Task: estimate the r2SCAN meta-GGA result for tin at the Σ19 (116)[11̄0] symmetric tilt boundary of body-centered cubic Mo (substitutional at a Mo site 1.1 Å from the GB plane, one solute per 0.61 nm²) (remark: this method missed its lab check).
Answer: impurity segregation energy with respect to the substitutional position in bulk Mo (negative = attractive) -0.56 eV